First-principles data

crystal & theory & remark & log10 of the desorption rate constant in s⁻¹ at 200 °C & log10 of the desorption rate constant in s⁻¹ at 300 °C & log10 of the desorption rate constant in s⁻¹ at 400 °C \\
\hline
Mo(CH$_2$CHCH$_2$)$_4$/Mo(110) adsorption system & detailed balance with unit sticking on r²SCAN+rVV10//rev-vdW-DF2 & the same calculation in rev-vdW-DF2 missed its lab check on binding energies & -17.9 & -11.8 & -7.6 \\